Calculated properties

Crystal	System	Method	Remark	Electric quadrupole coupling constant C_Q of the O-17 nucleus [MHz]
a-InGaZnO$_4$ at a low density of 4.75 g/cm³	O atom (bonded to 1 Ga and 2 Zn at 1.81 to 1.92 Å) (the lower in coupling of 2 such), defect-free, quenched sample 4	LAK on r2SCAN geometries	such values missed their lab check; a learned potential made the glass	3.59